Simulation summary

Within PET-OMAD-S (machine-learned potential), AuMgCu2 [P4/mmm, No. 123] is found to have a bulk modulus B_0 of 119 GPa.

Cu2SiO4 [I-42d, No. 122] (under biaxial strain of +1.6% in the (001) plane) was studied in hybrid DFT (HSE06) (remark: doubtful), where its theoretical band gap equals 2.6 eV.